Computed values

* fcc Cu(111) / D022 Al3Ta(112) junction, listed from the bottom up, matched at 15:3 surface cells, strained by up to 2.4%, each crystal's close-packed rows turned from the last one's by 11°: RPBE (remark: the same calculation in r2SCAN missed its lab check; an idealized interface) work of adhesion (between the lower Cu and the upper Al3Ta) 2.29 J/m²
* rhombohedral La<sub>2</sub>CCl (R-3m), r2SCAN structure: r2SCAN ballistic conductance per area (across the (0001) plane) 0.186 ×10¹⁵ S/m², ballistic conductance per area (across the (10-10) plane) 0.417 ×10¹⁵ S/m², ballistic conductance per area (across the (11-20) plane) 0.424 ×10¹⁵ S/m², ballistic conductance per area (across the (10-11) plane) 0.413 ×10¹⁵ S/m²
* W5Si3 (I4/mcm): HSE06 (remark: not checked against measurements) product ρλ of resistivity and mean free path (constant mean free path, along a) 16.0 ×10⁻¹⁶ Ω m², product ρλ of resistivity and mean free path (constant mean free path, along c) 18.7 ×10⁻¹⁶ Ω m², product ρλ of resistivity and mean free path (constant mean free path, averaged over directions) 16.8 ×10⁻¹⁶ Ω m²
* TiBr4 adsorbed on α-cristobalite SiO2(101) with 4.9 single silanols per nm², coverage 0.61 per nm², intact: r2SCAN+rVV10 deformation energy of the surface 0.17 eV, deformation energy of the adsorbate 0.44 eV, interaction energy of the deformed adsorbate and surface -1.29 eV, nonlocal dispersion term of the adsorption energy -0.34 eV, zero-point energy change on adsorption 0.01 eV, highest harmonic wavenumber of the adsorbate 370 cm-1
* Au–Hg pair (neutral atoms, isolated), lowest electronic state found: scalar-relativistic r2SCAN energy of the next electron configuration found above the lowest (1.5 Å apart) 0.49 eV
* gas-phase ion-pair formation e⁻ + allyl → C2H3⁺ + CH2⁻ + e⁻, parent molecule: allyl radical: r2SCAN-D4//ωB97X-D3(BJ) (remark: not checked against measurements) thermochemical threshold energy at 0 K 13.37 eV
* one added water molecule (whole or as two hydroxyls) in amorphous InGaZnO4 (cooled at 3 K/ps), at a site beside a void where it rests at charge 0 as two hydroxyls, with O bonded to Zn at 1.94 Å, Zn at 2.10 Å, In at 2.24 Å, and O bonded to Zn at 2.13 Å, In at 2.23 Å, In at 2.26 Å: HISS (remark: a learned potential made the glass; not checked against measurements, and a related check on crystals missed; one site in one model) energy as two hydroxyls less that as the whole molecule -0.67 eV
* amorphous multicomponent oxide with In, Ga and Zn cations in a mole ratio of 1:1:4, O atom (neighbours Zn at 2.05 Å (which has 5 O), Zn at 2.05 Å (4 O), In at 2.15 Å (5 O), In at 2.22 Å (4 O); 2.39 Å from the defect) at an O vacancy (charge +1; the missing O was bonded to 2 In and 2 Zn; nearest metals In at 1.7 Å, Zn at 2.0 Å, Zn at 2.3 Å, Ga at 3.0 Å and In at 3.1 Å): HSE06 on r2SCAN geometries (remark: not checked against measurements; a learned potential made the glass; this form is never the stable one in HSE06) isotropic ¹⁷O hyperfine coupling -39.9 MHz, principal ¹⁷O hyperfine value (smallest in size) -28.8 MHz, principal ¹⁷O hyperfine value (middle in size) -29.1 MHz, principal ¹⁷O hyperfine value (largest in size) -61.9 MHz
* elementary step Mo(cyclo[CCHCHCHCHCH])(C<sub>6</sub>H<sub>6</sub>)(ads) → Mo(C<sub>6</sub>H<sub>6</sub>)(ads) + cyclo[CCHCHCHCHCH](ads) on the Mo(111) surface: harmonic transition-state theory on RPBE//rev-vdW-DF2 log10 of the forward rate constant in s⁻¹ (200 °C) 9.1, log10 of the forward rate constant in s⁻¹ (300 °C) 9.7, log10 of the forward rate constant in s⁻¹ (400 °C) 10.1, log10 of the backward rate constant in s⁻¹ (300 °C, per site at unit coverages) 4.7
* orthorhombic NiSi (Pnma), magnesium interstitial migration, axes b < a < c: RPBE on r2SCAN geometries (remark: not checked against measurements) migration barrier (along [010]) 1.61 eV, migration barrier (in all three dimensions) 1.83 eV, solution energy at the highest saddle (against bulk Mg) 4.36 eV, energy of the true interstitial above the lowest form, where it takes a host atom's site 0.37 eV, migration barrier as a true interstitial, never resting on a host atom's site 1.55 eV
* (111) SrTiO<sub>3</sub>/LaAlO<sub>3</sub> perovskite SL, 2 and 2 cation planes in turn, stress-free, space group R3: DD-PBE0 on r2SCAN+rVV10 geometries (remark: not checked against measurements; functionals give different space groups) calculated band gap 4.45 eV
* bare Ru(0001), H2O adsorbed on a full inhibitor layer of trimethoxy(propyl)silane (bound by Si(nPr)(OMe)3 → SiC6H15O3* + ½ H2; 1.9 per nm²), 1.57 nm² cell, gas at 10 Pa: transition-state theory on r2SCAN+rVV10 (remark: this method missed its lab check on layers' densities and losses) log10 of the equilibrium fractional coverage by the intact molecule, ignoring reactions (250 °C) -8.6